Calculations on interstitial Al in zinc-blende BP [F-43m] (charge +2, 1 unpaired electron, no free-carrier scattering) with HSE06 (partly with r2SCAN force constants) + T-matrix and Boltzmann transport (remark: the same calculation in r2SCAN missed its lab check on dopants that give free carriers; leaves out scattering by the defect's spin or reorientation; from a small supercell, whose images affect the defect strongly; the force constants are rough) yield a threshold defect concentration (lowering the lattice thermal conductivity at 300 K by 10%) of 4.3e+18 cm⁻³ and a threshold defect concentration (lowering the lattice thermal conductivity at 300 K by 50%) of 7e+19 cm⁻³.
Calculations on interstitial Co in 3C-SiC [F-43m] (charge +1, 2 unpaired electrons, no free-carrier scattering) with r2SCAN + T-matrix and Boltzmann transport (remark: this method missed its lab check on dopants that give free carriers; the defect's scattering is probably a little low; leaves out scattering by the defect's spin or reorientation; may not be converged in the phonon mesh) yield a threshold defect concentration (lowering the lattice thermal conductivity at 300 K by 10%) of 2.3e+18 cm⁻³ and a threshold defect concentration (lowering the lattice thermal conductivity at 300 K by 50%) of 5.5e+19 cm⁻³.